With r2SCAN+D4, we obtain for willemite-II Si3N4 (sheared by +1.12% between the [001] and [110] axes) (remark: doubtful) an average electron effective mass of 0.60 m_e. Experiment gives Si3N4 (amorphous) an electron mass of 0.5 m_e (film, approximate value).

With LAK, we obtain for karrooite (Ti2MgO5) (space group Cmcm, orthorhombic) (remark: doubtful) an average electron effective mass of 2.01 m_e.